(100) LuB₂C surface [Pbam, No. 55], t_film = 13.3 Å by DFT-LDA (remark: doubtful: it includes the strain energy of another functional's geometry) => surface energy 3.00 J/m²
Mg3La3Pt2Pd [P-62m], (10-10) surface, 19.8 Å film by PET-MAD-S 1.6 (machine-learned potential) => surface energy 1.05 J/m²
(010) Mg₅CdS₆ surface [C2/m, No. 12], t_film = 11.1 Å by SevenNet-l3i5 (machine-learned potential) => surface energy 0.81 J/m²
(001) CdSe surface [P4₂/mnm, No. 136], t_film = 8.6 Å by PET-MAD-S 1.6 (machine-learned potential) => surface energy 0.38 J/m²